First-principles data

formula  symmetry  theory  result
CsRh5Se8  C2/m  r2SCAN meta-GGA  energy separation between the two highest valence bands 0.19 eV
PtPb  P63/mmc  r2SCAN meta-GGA  450 nm reflectance 55 %; 550 nm reflectance 61 %; 633 nm reflectance 67 %; 650 nm reflectance 68 %
BaZn6Ge2  P4/mmm  r2SCAN meta-GGA  stiffness matrix element C11 136 GPa; stiffness matrix element C12 17.0 GPa; stiffness matrix element C13 48.4 GPa; stiffness matrix element C33 67.6 GPa; stiffness matrix element C44 42.9 GPa; stiffness matrix element C66 30.2 GPa
Ba3B2O6  R-3c, no. 167  r2SCAN meta-GGA  energy separation between the two highest valence bands 0.00 eV